Mo2VC2 (R-3m, no. 166) was studied in PBEsol, where its density of states within about 0.2 eV of the Fermi level equals 0.536 states/eV per atom, its shear modulus (Hill average) equals 135.2 GPa, its Young's modulus (Hill average) equals 352.7 GPa, its elastic constant C11 equals 527.8 GPa, its elastic constant C12 equals 157.7 GPa and its elastic constant C13 equals 213.4 GPa. A neutral missing vanadium atom (3-fold site) in V4C2Si (Cmcm, no. 63) (periodic cell with 42 atoms) was studied in r2SCAN, where its mean outward shift of the defect site's first shell of neighbours equals 0.029 Å and its largest shift of a host atom equals 0.231 Å. Within PBEsol, a GaTi2(0 0 1) slab (Cmcm, no. 63) (d_slab = 9.1 Å) is found to have a work function of 4.4 eV. Within LDA, a Zn3MgSSe3(0 1 0) slab (Cm, no. 8) (d_slab = 8.0 Å) (remark: doubtful: it includes the strain energy of another functional's geometry) is found to have a surface energy of 0.6 J/m2. Within r2SCAN+SOC, a germanium dopant on a silicon site in Pd3Mg2Si (R-3m, no. 166) (1/4 substitution) (remark: doubtful: it includes the strain energy of another functional's geometry) is found to have a substitution energy of 0.4 eV. Within mTASK, a sodium dopant on a palladium site (site 1 of 3) in vysotskite (palladium sulfide) (P4_2/m, no. 84) (with 6.25% sodium) is found to have a net spin moment of the cell of 1.077 μB and a largest spin moment on one atom of 0.148 μB. A rhenium dopant on a titanium site (site 2 of 2) in Ni3Ti-type Pd3Ti (1/12 substitution) was studied in r2SCAN (remark: doubtful), where its density of states within about 0.4 eV of the Fermi level equals 0.385 states/eV per atom, its net spin moment of the cell equals 4.403 μB and its largest spin moment on one atom equals 2.346 μB. Within LDA, an OsTaSb(1 1 0) slab (F-43m, no. 216) (d_slab = 6.5 Å) is found to have a work function of 4.6 eV. P substituting for O in Ba2LaTaO6 (R-3) (1 in 18) was studied in r2SCAN+D3(BJ)-ATM, where its net spin moment of the cell equals 1 μB and its largest spin moment on one atom equals 0.520 μB. Au4LaBa (P6/mmm, no. 191) was studied in MACE-MPA-0 (machine-learned potential), where its shear modulus (Hill average) equals 12.85 GPa, its Young's modulus (Hill average) equals 35.47 GPa, its elastic constant C11 equals 83.71 GPa, its elastic constant C12 equals 68.71 GPa, its elastic constant C13 equals 27.76 GPa and its elastic constant C33 equals 57.19 GPa. Within HISS, the (100) surface of La5GaSe4 (I4/m) (19.2 Å film) is found to have a density of states within about 0.2 eV of the Fermi level of 0.330 states/eV per atom. A neutral missing strontium atom (site 2 of 2) in Fe2TiSr3O9 (P-3m1, no. 164) (periodic cell with 45 atoms) was studied in mTASK, where its density of states within about 0.4 eV of the Fermi level equals 0.165 states/eV per atom, its spin polarisation near the Fermi level equals 11.28 %, its net spin moment of the cell equals 22.04 μB and its largest spin moment on one atom equals 4.003 μB. WNi8 (I4/mmm) was studied in PBEsol (remark: without LO-TO splitting), where its highest zone-center phonon equals 299 cm-1. Within r2SCAN+D3(BJ), Ga2InAuLa (Imm2, no. 44) is found to have a density of states within about 0.2 eV of the Fermi level of 0.268 states/eV per atom. A neutral tin-on-gold antisite defect in SnAuSb (P3m1, no. 156) (27-atom simulation cell, with respect to the elemental phases) was studied in AM05 (remark: doubtful: it includes the strain energy of another functional's geometry), where its formation energy equals 0.1 eV. Ga4InP4As (R3m, no. 160) was studied in HSE06, where its computed band gap equals 1.8 eV.